DFT results

According to r2SCAN, BaCuP (space group P-6m2) has an average QTAIM atomic volume of Ba of 25.9 Å³, an average QTAIM atomic volume of Cu of 17.2 Å³ and an average QTAIM atomic volume of P of 26.7 Å³.